When a neutral Al atom on Ge's site in chlorine-passivated germanium (110) surface (cell cross-section 1.36 nm² parallel to the surface) is calculated with r²SCAN+rVV10 (remark: this method missed its lab check; includes the strain of a crowded layer), the E(top layer) − E(layer 6) is -0.78 eV, the segregation energy, 6th atomic layer → 2nd atomic layer (negative = favourable) is -0.05 eV, the ΔE_seg from layer 6 to layer 3, negative when the atom prefers layer 3 is -0.09 eV and the segregation energy from layer 6 to layer 4, negative if favorable is -0.11 eV.

When a neutral Si atom on Ga's site in clean GaAs(110), strained by +3.0% in its plane (1.44 nm² cell) is calculated with RPBE//r²SCAN+rVV10 (remark: r2SCAN+rVV10 missed its lab check), the E(top layer) − E(layer 6) is -0.60 eV, the segregation energy, 6th atomic layer → 2nd atomic layer (negative = favourable) is -0.37 eV and the segregation energy from layer 6 to layer 4, negative if favorable is -0.15 eV.

We ran r²SCAN+rVV10 on a neutral Si atom on Ga's site in clean GaSb(110) (1.58 nm² cell) (remark: this method missed its lab check) and found that its E(top layer) − E(layer 6) is -0.71 eV, its segregation energy, 6th atomic layer → 2nd atomic layer (negative = favourable) is -0.33 eV, its ΔE_seg from layer 6 to layer 3, negative when the atom prefers layer 3 is -0.25 eV and its segregation energy from layer 6 to layer 4, negative if favorable is -0.14 eV.